Simulation summary

r²SCAN predicts that cubic MgCaGe (F-43m) has a CBM effective mass of 0.35 m₀.

PBE gives MgY2Te4 (P-6m2) a CBM effective mass of 1.05 m₀.

r2SCAN+rVV10 predicts that monoclinic B₆P₅N (Cm) (+4.5% shear strain between [100] and [010]) has a CBM effective mass of 0.36 m₀.

r²SCAN predicts that orthorhombic Rb₂KCs₃Cl₃Br₃ (Cmm2) (+2.4% biaxial strain in the (010) plane) has a CBM effective mass of 0.36 m₀.

PBE+D3(BJ) gives trigonal Mo₂W₂SSe₇ (P3m1) (-1.5% biaxial strain in the (0001) plane, other dimensions held) a CBM effective mass of 0.49 m₀.

r²SCAN predicts that cubic LaPbAgTeO₆ (F-43m) has a CBM effective mass of 0.70 m₀.

mBJ gives tetragonal Zr₂HfSr₃O₉ (P4/mmm) a CBM effective mass of 0.63 m₀.

PW91 gives cubic perovskite barium titanate (+5.4% shear strain between [110] and [001]) a CBM effective mass of 0.56 m₀. Measurements on unstrained BaTiO3 (P4mm) find an electron mass of 6.5 m_e.

PBEsol predicts that orthorhombic MgTa₂O₆ (magnesium tantalate) (Cmmm) has a CBM effective mass of 0.91 m₀.

PBE gives orthorhombic ordered Ga₀.₇₅Al₀.₂₅As (Amm2) (-3% uniaxial strain along [001]) a CBM effective mass of 0.03 m₀.

PBEsol predicts that Zn3TeO6 (R3) (-3.6% biaxial strain in the (0001) plane) has a CBM effective mass of 0.24 m₀.

PBEsol gives orthorhombic Zr₂SrBaO₆ (Pmm2) (-0.75% biaxial strain in the (001) plane) a CBM effective mass of 0.52 m₀.

PBEsol gives orthorhombic NbTaO₅ (Pmn2₁) (+1.5% biaxial strain in the (001) plane) a CBM effective mass of 0.59 m₀.

revPBE+D3 gives orthorhombic ZnCd₃Te₂Se₂ (Cmm2) (+1.5% uniaxial strain along [010], other dimensions held) a CBM effective mass of 0.08 m₀.

r2SCAN+SOC gives cubic TiSnPb₂O₆ (Fm-3m) (-2.25% biaxial strain in the (001) plane) a CBM effective mass of 0.29 m₀.

PBE gives orthorhombic Ti₂ZrPb₃O₉ (Cmmm) (at 6 GPa) a CBM effective mass of 0.67 m₀.

PBEsol predicts that PbSnO3 (P4mm) (on the lattice of PbTiO3) has a CBM effective mass of 0.32 m₀.

LDA gives Mg3Zn5O8 (Pm) (-1% uniaxial strain along [001]) a CBM effective mass of 0.24 m₀.

PBE+D3 predicts that tetragonal CaGa₂Se₄ (calcium selenogallate) (I-4) has a CBM effective mass of 0.24 m₀.

PBEsol gives triclinic LaBN₂ (P-1) (+3% biaxial strain in the (010) plane) a CBM effective mass of 1.27 m₀.

PBE predicts that rhombohedral FeScO₃ (R-3) (remark: doubtful) has a CBM effective mass of 4.58 m₀.

LDA predicts that w-boron nitride (P6₃mc) has a CBM effective mass of 0.41 m₀.

PBE gives Ge3Sc2Se3Te3 (C2/m) (at 0.5 GPa) (remark: doubtful: the gap is so narrow that the bands may be inverted) a CBM effective mass of 0.58 m₀.

PBEsol+U gives orthorhombic TiHfSr₂O₆ (Amm2) a CBM effective mass of 1.81 m₀.